According to HISS, oxygen interstitial (O_i) in a-In-Ga-Zn-O with In:Ga:Zn = 1:2:1 (at a site where it rests at charge 0 as a peroxide ion, with O bonded to Ga at 1.91 Å, Zn at 1.94 Å, and O bonded to Ga at 1.87 Å, Fermi level at the conduction band minimum, against ½O2) (remark: a learned potential made the glass; not checked against measurements, and a related check on crystals missed; one site in one model; includes a lasting rearrangement of the glass) has a formation energy (charge -2) of -2.44 eV.

At the r²SCAN+rVV10 level, the reaction Cu(acac)2 → Cu(acac)* + acac* (dissociative adsorption) on clean (110) surface of W (slab model with a 1.13 nm² lateral cell) (remark: crowded by its periodic images; the saddle covers only a later part of the step) shows a zero-point correction to the activation barrier (from the adsorbed state) of -0.01 eV and a zero-point correction to the transition-state energy (relative to the separated reactants) of -0.13 eV.

At the r2SCAN level, La on Si's site with added H near the interface of nitrided SiO2 on the polar faces of 4H-SiC (2.9 Å into the 4H-SiC from interface 1, the Si face, (0001), of 4H-SiC against nitrided SiO2) (remark: one site in one model; shallow levels aren't counted) shows a stable charge with the Fermi level at the VBM of 4H-SiC of 1 e and a stable charge with the Fermi level at the CBM of 4H-SiC of -1 e.

According to HSE06, monoclinic (P21/c) ZrO2 with N on 1.56% of the anion sites and Cl on 1.56% of the anion sites (unstrained Zr32O62NCl supercell) has a mean static permittivity (at fixed strain) of 19.8, a lowest principal static permittivity (at fixed strain) of 16.8, a middle principal static permittivity (at fixed strain) of 20.6 and a highest principal static permittivity (at fixed strain) of 22.0.

According to LDA on r²SCAN+rVV10 geometries, a shorted capacitor of wurtzite Al0.67Sc0.33N (0001) between Ru(0001) electrodes (8 cation planes thick, ordered alloy with zigzag chains of the rarer cation, hcp Ru strained to fit the film, abrupt single-domain model, with 1/3 N added for each outermost cation at its top interface, polarized toward the top interface) (remark: the same calculation in HSE06 missed its lab check) has an electron barrier (interface that the polarization points away from) of 1.08 eV, an electron barrier (interface that the polarization points toward) of 1.55 eV, a hole barrier (interface that the polarization points away from) of 1.71 eV and a hole barrier (interface that the polarization points toward) of 1.24 eV.

At the r2SCAN level, the N-Sc pair (N(i)–Sc(Ga)) in hexagonal gallium nitride (charge +2, Cs symmetry, local vibrational mode: the 2nd highest of 3, in a phonon gap) (remark: its lab check passed, but had no case like this) shows a harmonic wavenumber of 464 cm-1, a harmonic wavenumber (¹⁵N in place of ¹⁴N at the defect's N) of 456 cm-1 and a harmonic wavenumber (¹⁵N in place of ¹⁴N at an N 1.18 Å from the defect's N) of 458 cm-1.

At the HSE06 level, near-interfacial O_i defect in an a-Al2O3/a-InGa3Zn2O8 stack (0.8 Å inward from interface 1 in amorphous InGa3Zn2O8, bonded to 1 O + 1 Zn at q = +1 and to 1 Al + 1 Ga + 1 Zn at q = -2) (remark: one site in one model) shows a net spin moment (charge state +1) of 1 μB, a length of the O atom's shortest bond, to O (charge state +1) of 1.299 Å, an intrinsic atomic orbital (IAO) charge of the O atom (charge state +1) of -0.28 e and a largest Hirshfeld spin of one atom, on O (charge state +1) of 0.51 μB.

At the r2SCAN level, a Zn atom (bonded to 4 O; to 5 O without the defect; 3.88 Å from the defect) at interstitial H (charge -1; as a hydroxyl; nearest metals Zn at 2.3 Å, Zn at 2.3 Å, Zn at 2.6 Å, In at 2.6 Å and In at 2.6 Å) in amorphous indium-zinc oxide (1:5 In:Zn) (remark: such values missed their lab check; a learned potential made the glass; metals trap two of the electrons, and in HSE06 such forms are almost never as stable as charge +1) shows a quadrupole coupling C_Q of ⁶⁷Zn of -20.7 MHz and a field-gradient asymmetry η of 0.68.